Simulation summary

r²SCAN run on Cu7Al (Fm-3m, cubic), neutral copper on the aluminum site, 32-atom supercell finished: density of states within about 0.4 eV of the Fermi level = 0.283 states/eV per atom
HISS run on Cd4Se3Te (R3m, rhombohedral), (11-20) facet, 10.9 Å slab finished: electron affinity = 4.0 eV
PBEsol run on hexagonal MoP, fluorine incorporated on the phosphorus sublattice, dopant: F, 5.56% finished: density of states within about 0.4 eV of the Fermi level = 0.476 states/eV per atom
PBEsol run on LiTaCoGa (F-43m, cubic), (110) facet, 6.2 Å slab finished: surface energy = 2.3 J/m2
PBEsol run on Sc3TaNb2C6 (C2/m) (remark: without LO-TO splitting) finished: top optical phonon = 703 cm-1
BEEF-vdW run on SnSb4Se7 (P2_1/m, monoclinic), indium incorporated on the tin sublattice, 1 out of 4 (remark: doubtful: it includes the strain energy of another functional's geometry) finished: substitution energy = 0.5 eV
HSE06 run on CsAuSe2S (C2/c, monoclinic), (001) facet, 14.1 Å slab finished: calculated band gap = 2.5 eV
PBEsol run on Ti5Te4 (I4/m, tetragonal) finished: density of states within about 0.2 eV of the Fermi level = 0.738 states/eV per atom
r²SCAN run on SnGeSi14 (R3m, rhombohedral), neutral silicon vacancy defect (site 14 of 14), 48-atom supercell finished: mean outward shift of the defect site's first shell of neighbours = -0.487 Å, largest shift of a host atom = 2.109 Å
LDA run on HfInSe2 (R3m, rhombohedral), (11-20) facet, 3.6 Å slab finished: density of states within about 0.2 eV of the Fermi level = 0.423 states/eV per atom
mBEEF run on ZrIr2Zn (Fm-3m, cubic), ruthenium incorporated on the iridium sublattice, 1 out of 16 (remark: doubtful: it includes the strain energy of another functional's geometry) finished: substitution energy = 0.2 eV
HSE06 run on Pt4Co3NiGa4 (P-1, triclinic) finished: density of states within about 0.4 eV of the Fermi level = 0.272 states/eV per atom, spin polarisation near the Fermi level = -4.03 %, largest spin moment on one atom = 2.005 μB
PBEsol run on Cd3ZnTe4 (I-42m, tetragonal), antimony incorporated on the cadmium sublattice (site 1 of 2), 1 out of 12 finished: calculated widest gap near the Fermi level = 0.230 eV, calculated gap between filled and empty levels = 0.000 eV
rVV10 run on SnPt4Se10 (P-3m1, trigonal), gallium incorporated on the tin sublattice, 1 out of 4 finished: density of states within about 0.4 eV of the Fermi level = 0.237 states/eV per atom
PBEsol run on K6InTe4Cl (P6_3mc, hexagonal), iodine incorporated on the tellurium sublattice (4-fold site), 1 out of 8 (remark: doubtful: the moment doesn't fit the electron count, so bands are partly filled on this k-mesh) finished: calculated widest gap near the Fermi level = 1.602 eV, calculated gap between filled and empty levels = 0.000 eV
MACE-MPA-0 (machine-learned potential) run on AgAl6 (I4/mmm) finished: lowest optical phonon at the zone centre (negative if imaginary) = 47.84 cm⁻¹
r2SCAN+D3(BJ)-ATM run on TiPtS3Se (P3m1, trigonal), phosphorus incorporated on the sulfur sublattice (site 3 of 3), 1 out of 12 finished: substitution energy = 2.1 eV
HSE06 run on La4InGa2 (R-3m), (10-11) surface, 4.5 Å film finished: calculated band gap = 0.0 eV
SevenNet-l3i5 (machine-learned potential) run on K3GeSe3 (C2/m), Pb substituting for Ge, 1 in 4 finished: substitution energy = 0.7 eV
r²SCAN run on ZrRhAl2 (P4/mmm, tetragonal), tin incorporated on the aluminum sublattice, 1 out of 16 finished: substitution energy = 0.9 eV
r2SCAN+D3(BJ)-ATM run on ζ-V2O5 (C2/m), neutral O vacancy (site 7 of 8), 42-atom cell finished: net spin moment of the cell = 2 μB, largest spin moment on one atom = 0.606 μB
r2SCAN+SOC run on Sr2Ag4GaSn3 (C222, orthorhombic), lanthanum incorporated on the strontium sublattice, 1 out of 6 (remark: doubtful: it includes the strain energy of another functional's geometry) finished: substitution energy = -0.6 eV
HSE06 run on RhNiCu2 (R-3m, rhombohedral), (11-20) facet, 7.7 Å slab finished: calculated band gap = 0.0 eV
r²SCAN run on HfZrTi6Pd8In4Sb4 (C2) finished: calculated band gap = 0.5 eV
HSE06 run on Cr2FeGaN (P4/mmm, tetragonal), neutral iron on the chromium site, 30-atom supercell finished: density of states within about 0.4 eV of the Fermi level = 0.294 states/eV per atom, spin polarisation near the Fermi level = 19.75 %, net spin moment of the cell = 56.18 μB, largest spin moment on one atom = 2.978 μB
r2SCANh run on HfSnS2Se2 (C2/m, monoclinic), phosphorus incorporated on the sulfur sublattice (next to 3 Sn), 1 out of 8 finished: calculated gap between filled and empty levels = 0.000 eV
HSE06 run on SrZn2Sb2O8 (P-3, trigonal) finished: calculated band gap = 3.6 eV
PET-OMat-S+D3(BJ) (machine-learned potential) run on Bi3Sb3S2Te7 (P1) (remark: doubtful) finished: lowest optical phonon at the zone centre (negative if imaginary) = 35.21 cm⁻¹
PBEsol run on FeCoAl2, (110) film, about 8 Å thick finished: net moment = 0.4 μB/atom
r²SCAN run on Ba3SrNb2O9 (P-3m1), As substituting for O (6-fold site), 1 in 18 (remark: doubtful) finished: calculated widest gap near the Fermi level = 0.683 eV
PBEsol run on Sr2O5I (C2, monoclinic), (100) facet, 13.6 Å slab finished: work function = 3.9 eV
HISS+SOC run on BNbO4 (F-43m), (110) surface, 8.1 Å film finished: ionization energy = 7.3 eV